compound & symmetry & method & average interband ε₂ between 800 and 2500 nm \\
\hline
ScCoSi3 & Cmmm & DFT (r2SCAN) & 20 \\
PdCu2Au9 & P4/mmm & DFT (r2SCAN) & 12 \\